Simulation summary

Crystal & System & Theory & ⟨r(Ti–O_carboxyl)⟩ [Å] & Mean coordination bond length ⟨Ti–N(amine)⟩ [Å] & Average Ti=O bond length [Å] & Mean Ti–OH bond distance [Å] & Number of hydrogen bonds donated to outer-sphere water molecules & Count of accepted hydrogen bonds from outer-sphere water \\
\hline
aqueous [TiO(C2H4NO2)2(OH)]⁻ & octahedral, singlet, ligand bound by 2 amine N and 2 carboxyl O; ligand, in any protonation state: glycinate & B3LYP-D4/C-PCM with 12 explicit outer waters & 2.079 & 2.292 & 1.688 & 1.872 & 2 & 8 \\